Q: What does DFT-r2SCAN give for LuOF (P4/nmm, No. 129)?
A: The net magnetic moment is 0.00 μB/atom.

Q: What does DFT-r2SCAN give for IrBi2 (Pbcn)?
A: The bulk modulus is 101 GPa.